| Crystal | Space group | System | Theory | Volume [Å³/atom] |
|---|---|---|---|---|
| CuO8Rh4Zn | F-43m | - | PET-OMAD-S (machine-learned potential) | 10.9 |
| Bi2FeO6Sc | R3 | -1% (0001) biaxial strain | PBEsol+U | 12.8 |
| O7WZn4 | F-43m | -2% (111) biaxial strain | SevenNet-l3i5 (machine-learned potential) | 13.4 |
| HI2K3 | P4/mmm | - | PBE+D3(BJ) | 41.6 |